Task: estimate the DFT-HSE06 result for a Ga dangling bond backed by two As atoms and one O atom near the Al₂O₃ interface with the cation-terminated (001) face of In₀.₅Ga₀.₅As (0.5 Å into the In0.5Ga0.5As from interface 2, the lower cation-terminated (001) face of In0.5Ga0.5As against Al2O3, total charge +1, reaction: Ga-H → bare Ga + H in a nearby bond) (remark: one path at one site in one model; the bonds that change differ from those named; an end point may not be fully relaxed; not checked against measurements).
Answer: energy of the transition state relative to the neutral passivated site alone and a hole at the valence edge of In0.5Ga0.5As 1.05 eV